r2SCAN+rVV10 run on isolated slab with 5 metal-atom layers built from bulk Fm-3m ZrO2 in the (111) orientation, surface loading of 1 HF for every 45 Å² of each face (remark: not checked against measurements; the film left that phase as it relaxed, and what it became depends on the search) finished: change from the bulk in the spacing between cation layers 1 and 2 (counted from the surface, mean of both faces) = 2.1 %, change from the bulk in the spacing between cation layers 2 and 3 (counted from the surface, mean of both faces) = 1.9 %